Q: What does PET-OMat-S (machine-learned potential) give for a freestanding sheet of Mo3Se4S2 (remark: doubtful: the cell and its end members may not have kept one structure)?
A: The mixing enthalpy ΔH_mix with respect to MoSe2 and MoS2 in the same 2D structure is -2.464 meV atom⁻¹.

Q: What does GFN1-xTB (tight binding) give for a freestanding sheet of Mo3Se2S4 (remark: doubtful: the cell and its end members may not have kept one structure)?
A: The mixing enthalpy ΔH_mix with respect to MoSe2 and MoS2 in the same 2D structure is -14.51 meV atom⁻¹.